Computed values

At the DFT-r2SCAN level, CuGeAsS (space group R3m) (absolute temperature 300 K) shows a phonon frequency at which cumulative κ_lat reaches 50% of the total of 45 1/cm and a phonon frequency at which cumulative κ_lat reaches 90% of the total of 101 1/cm.

At the r²SCAN+rVV10 level, Ba2SiTe2Se2 (space group P21/m) (absolute temperature 600 K) shows a phonon frequency at which cumulative κ_lat reaches 50% of the total of 28 1/cm and a phonon frequency at which cumulative κ_lat reaches 90% of the total of 90 1/cm.

According to DFT-r2SCAN, Pr3WO6(BO3) (space group P63) (absolute temperature 300 K) has a phonon frequency at which cumulative κ_lat reaches 50% of the total of 46 1/cm and a phonon frequency at which cumulative κ_lat reaches 90% of the total of 133 1/cm.

According to r²SCAN+rVV10, In2Te5(I) (space group Cc) (at 300 K) has a phonon frequency at which cumulative κ_lat reaches 50% of the total of 26 1/cm and a phonon frequency at which cumulative κ_lat reaches 90% of the total of 66 1/cm.

According to r²SCAN+rVV10, Ba4TeS3 (space group Cmmm) (at 300 K) has a phonon frequency at which cumulative κ_lat reaches 50% of the total of 33 1/cm and a phonon frequency at which cumulative κ_lat reaches 90% of the total of 84 1/cm.

According to DFT-r2SCAN, BeO (space group P63/m) (at 300 K) has a phonon frequency at which cumulative κ_lat reaches 50% of the total of 152 1/cm and a phonon frequency at which cumulative κ_lat reaches 90% of the total of 346 1/cm.

According to DFT-r2SCAN, NASICON-type MgTi4(PO4)6 (absolute temperature 300 K) has a phonon frequency at which cumulative κ_lat reaches 50% of the total of 63 1/cm and a phonon frequency at which cumulative κ_lat reaches 90% of the total of 229 1/cm.

According to r²SCAN+U, Mn2ZrGe4O12 (space group P4/nbm) (at 600 K) has a phonon frequency at which cumulative κ_lat reaches 50% of the total of 57 1/cm and a phonon frequency at which cumulative κ_lat reaches 90% of the total of 267 1/cm.

According to r²SCAN+rVV10, Cs2Ag2HfS4 (cesium silver hafnium sulfide) (space group C222) (absolute temperature 300 K) has a phonon frequency at which cumulative κ_lat reaches 50% of the total of 29 1/cm and a phonon frequency at which cumulative κ_lat reaches 90% of the total of 92 1/cm.

According to DFT-r2SCAN, pyrochlore Eu2Sn2O7 (absolute temperature 300 K) has a phonon frequency at which cumulative κ_lat reaches 50% of the total of 51 1/cm and a phonon frequency at which cumulative κ_lat reaches 90% of the total of 146 1/cm.

According to r²SCAN+U, NbVO4 (space group P2/c) (at 600 K) has a phonon frequency at which cumulative κ_lat reaches 50% of the total of 95 1/cm and a phonon frequency at which cumulative κ_lat reaches 90% of the total of 297 1/cm.

At the r²SCAN+U level, NiV(BO3)2 (space group P-1) (absolute temperature 600 K) shows a phonon frequency at which cumulative κ_lat reaches 50% of the total of 127 1/cm and a phonon frequency at which cumulative κ_lat reaches 90% of the total of 307 1/cm.

At the DFT-r2SCAN level, EuGa2Si2O8 (space group P-3) (absolute temperature 300 K) shows a phonon frequency at which cumulative κ_lat reaches 50% of the total of 52 1/cm and a phonon frequency at which cumulative κ_lat reaches 90% of the total of 173 1/cm.

According to DFT-r2SCAN, Nb3O7F (space group Cm) (absolute temperature 600 K) has a phonon frequency at which cumulative κ_lat reaches 50% of the total of 108 1/cm and a phonon frequency at which cumulative κ_lat reaches 90% of the total of 795 1/cm.

According to DFT-r2SCAN, MgRuSbO6 (space group P42nm) (absolute temperature 300 K) has a phonon frequency at which cumulative κ_lat reaches 50% of the total of 80 1/cm and a phonon frequency at which cumulative κ_lat reaches 90% of the total of 170 1/cm.

At the r²SCAN+rVV10 level, InOBr (space group Pmmn) (absolute temperature 300 K) shows a phonon frequency at which cumulative κ_lat reaches 50% of the total of 54 1/cm and a phonon frequency at which cumulative κ_lat reaches 90% of the total of 238 1/cm.

At the DFT-r2SCAN level, InGaIrO6 (indium gallium iridium oxide) (space group P-31c) (absolute temperature 300 K) shows a phonon frequency at which cumulative κ_lat reaches 50% of the total of 64 1/cm and a phonon frequency at which cumulative κ_lat reaches 90% of the total of 130 1/cm.

According to DFT-r2SCAN, Zn2CrN3 (zinc chromium nitride) (space group Cmc21) (absolute temperature 300 K) has a phonon frequency at which cumulative κ_lat reaches 50% of the total of 61 1/cm and a phonon frequency at which cumulative κ_lat reaches 90% of the total of 107 1/cm.

At the DFT-r2SCAN level, CuInMo2O8 (copper indium molybdenum oxide) (space group C2/c) (absolute temperature 300 K) shows a phonon frequency at which cumulative κ_lat reaches 50% of the total of 60 1/cm and a phonon frequency at which cumulative κ_lat reaches 90% of the total of 227 1/cm.

At the DFT-r2SCAN level, Sr2YRuO6 (space group P21/c) (at 600 K) shows a phonon frequency at which cumulative κ_lat reaches 50% of the total of 61 1/cm and a phonon frequency at which cumulative κ_lat reaches 90% of the total of 208 1/cm.

According to DFT-r2SCAN, SrZnO2 (strontium zinc oxide) (space group Pnma) (absolute temperature 300 K) has a phonon frequency at which cumulative κ_lat reaches 50% of the total of 67 1/cm and a phonon frequency at which cumulative κ_lat reaches 90% of the total of 186 1/cm.

According to r²SCAN+rVV10, BaPdSe2 (barium palladium selenide) (space group Cmcm) (absolute temperature 300 K) has a phonon frequency at which cumulative κ_lat reaches 50% of the total of 44 1/cm and a phonon frequency at which cumulative κ_lat reaches 90% of the total of 137 1/cm.

At the r²SCAN+rVV10 level, In2Ga3As3S3 (space group Pmm2) (absolute temperature 600 K) shows a phonon frequency at which cumulative κ_lat reaches 50% of the total of 50 1/cm and a phonon frequency at which cumulative κ_lat reaches 90% of the total of 122 1/cm.

According to DFT-r2SCAN, SrAg2P4O12 (space group P4/nbm) (absolute temperature 600 K) has a phonon frequency at which cumulative κ_lat reaches 50% of the total of 88 1/cm and a phonon frequency at which cumulative κ_lat reaches 90% of the total of 640 1/cm.